First-principles data

Sr₃GaAlSi₂ (Imm2) was studied in r2SCAN, where its daylight transmission at 10 nm thickness equals 29 %, its width of the energy range where the principal components of Re ε differ in sign equals 0.45 eV and its avg. Im ε_inter for λ from 800 to 2500 nm equals 7.6.